Computed values

molybdenite (MoS$_2$) in P6$_3$/mmc, No. 194, interstitial H atom (H$_{i}$); the study of a defect in HSE06 (with r2SCAN+rVV10's lattice and size correction); HSE06 energy separation between the deepest defect level and the nearest band edge 0.45 eV; H$_i$ donor depth below the CBM, calculated with the HSE06 hybrid functional 0.45 eV; H⁺ interstitial formation energy at the valence band edge with respect to gas-phase H$_2$ (HSE06 hybrid functional) 1.30 eV
B1 OSr, F substitutional on O (F$_{O}$); a hydrogen-like model (on r2SCAN's band mass) (remark: a hydrogen-like estimate); HSE06 energy separation between the deepest defect level and the nearest band edge 0.02 eV; fluorine donor binding energy below the conduction band edge with the HSE06 hybrid functional 0.02 eV
Cd$_3$SeTe$_2$ in Cc, No. 9, In substitutional on Cd (In$_{Cd}$); a hydrogen-like model (on r2SCAN+rVV10's band mass) (remark: a hydrogen-like estimate); HSE06 energy separation between the deepest defect level and the nearest band edge 0.01 eV; indium donor binding energy below the conduction band edge with the HSE06 hybrid functional 0.01 eV
Ga$_2$GeS in I$\bar{4}$2d, No. 122, Cl substitutional on S (Cl$_{S}$); a hydrogen-like model (on r2SCAN's band mass) (remark: a hydrogen-like estimate); HSE06 energy separation between the deepest defect level and the nearest band edge 0.01 eV; chlorine donor binding energy below the conduction band edge with the HSE06 hybrid functional 0.01 eV
skippenite (Bi2TeSe2) in R-3m, Zr on Bi's site; a hydrogen-like model (on r2SCAN+rVV10's band mass) (remark: a hydrogen-like estimate); HSE06 energy separation between the deepest defect level and the nearest band edge 0.00 eV; zirconium donor binding energy below the conduction band edge with the HSE06 hybrid functional 0.00 eV
Ca$_6$O$_8$Sn in Fm$\bar{3}$m, No. 225, Nb substitutional on Sn (Nb$_{Sn}$); the study of a defect in HSE06 (with r2SCAN's lattice and size correction); HSE06 energy separation between the deepest defect level and the nearest band edge 0.65 eV; niobium donor binding energy below the conduction band edge with the HSE06 hybrid functional 0.65 eV
O$_6$Ti$_2$Zr in P1, No. 1, interstitial Co atom (Co$_{i}$); the study of a defect in HSE06 (with r2SCAN's lattice and size correction); HSE06 energy separation between the deepest defect level and the nearest band edge 1.75 eV
Bi$_2$PbTe$_4$ in R$\bar{3}$m, No. 166, Br substitutional on Te (Br$_{Te}$); a hydrogen-like model (on r2SCAN+rVV10's band mass) (remark: a hydrogen-like estimate); HSE06 energy separation between the deepest defect level and the nearest band edge 0.00 eV; bromine donor binding energy below the conduction band edge with the HSE06 hybrid functional 0.00 eV